1. CuIn4AlSe8 (P-42m, no. 111): HSE a-axis length 5.840 Å, unit-cell edge length c 11.38 Å
2. Hf4SnSe9Te (Cm, no. 8), neutral v_Hf defect (site 3 of 4), simulation box of 30 atoms: rVV10 density of states within about 0.4 eV of the Fermi energy 0.352 states/eV per atom
3. Au9Ag2Sn (P4/mmm, no. 123), neutral Sn_Au defect (site 3 of 4), simulation box of 24 atoms: HSE03 density of states within about 0.4 eV of the Fermi energy 0.263 states/eV per atom
4. AgCuIn2Te4 (I-42m), (100) surface, 15.8 Å film: r²SCAN ionization energy 5.3 eV
5. SnPbHgO2Cl2 (Cm): r²SCAN density 6.800 g cm⁻³, avg. NN distance r_NN 2.402 Å, a-axis length 11.97 Å, b lattice parameter 3.860 Å, unit-cell edge length c 8.104 Å, conventional unit-cell parameter β 124.8 deg
6. In2GaP2As (Cm, no. 8), neutral v_Ga defect, 36-atom host supercell, chemical potentials taken from the elemental phases: PET-OMat-S (machine-learned potential) formation energy E_f 3.6 eV
7. Zr2NbPd (P4/mmm, no. 123): optB88-vdW density of states within about 0.2 eV of the Fermi energy 0.797 states/eV per atom, mean magnitude of the group velocity on the Fermi surface 3.634 10⁵ m/s
8. rhombohedral boron nitride, neutral B_i defect, simulation box of 50 atoms: r²SCAN M_tot per cell 1 μB, max. atomic spin moment m_s 0.159 μB
9. Ge2STe (Cc), neutral Te interstitial, 32-atom cell: HSE theoretical largest gap near E_F 0.380 eV, theoretical ε(lowest unoccupied) − ε(highest occupied) 0.380 eV
10. RbTlS5 (Cm, no. 8), neutral v_Tl defect, simulation box of 28 atoms: r2SCAN+D3(BJ)-ATM M_tot per cell 1 μB, max. atomic spin moment m_s 0.163 μB
11. Nb3CrAl2C2 (P3m1, no. 156): PET-OMat-S (machine-learned potential) compression modulus 160 GPa
12. Au12CuIn3 (Amm2), neutral N interstitial, 32-atom cell, from the pure elements: PET-OMAD-S (machine-learned potential) formation energy E_f 2.8 eV